First-principles data

Zr2Br5Cl3 (P1, No. 1), (010) in-plane biaxial strain of -2.4% / DFT-LDA / volume: 27.3 Å³ per atom
TiV2NbO8 (C2/m, No. 12) / GGA-PBE / volume: 10.8 Å³ per atom